HfO2 (Pca21, No. 29), defect pair of scandium replacing hafnium and tantalum replacing hafnium, charge +1, spin 1/2, about C1 symmetry, nucleus: Hf with 7 O at 2.01 to 2.24 Å, 2.24 Å from the atom with the most spin by DD-PBE0 on HSE06 geometries (remark: the electron may be partly the host's own; the isotropic part lacks core polarization) → isotropic ¹⁷⁷Hf hyperfine coupling a -15.0 MHz, axial ¹⁷⁷Hf hyperfine coupling b (A∥ = a + 2b) -0.67 MHz